Simulation summary

The (100) surface of BaNbRhAs2 (I-4m2) (8.2 Å film) was studied in r2SCAN, where its work function φ equals 3.84 eV. Within r2SCAN, Ge₂Mn₂Zr(100) (I4/mmm, tetragonal) (slab thickness = 3.8 Å) is found to have a work function φ of 4.46 eV. Within PBEsol, the (110) surface of ScPdIn2 (C2/m) (6.7 Å film) is found to have a work function φ of 4.06 eV. AsSc₄Te₄(010) (C2/m, monoclinic) (slab thickness = 8.0 Å) was studied in r2SCAN, where its work function φ equals 4.01 eV. Au₃Pd(0001) (P6₃/mmc, hexagonal) (slab thickness = 9.4 Å) was studied in r2SCAN (remark: doubtful), where its work function φ equals 5.22 eV. The (100) surface of Ba6Mg2In (Fmmm) (12.1 Å film) was studied in HSE06, where its work function φ equals 2.53 eV. Within HSE06, a neutral Nb monovacancy in a sheet of NbS₆Sn₂ (calculated in a cell of 36 atoms) is found to have a work function φ of 6.91 eV. The (110) surface of MnAgAl2 (P4/mmm) (3.9 Å film) was studied in HSE06, where its work function φ equals 4.23 eV.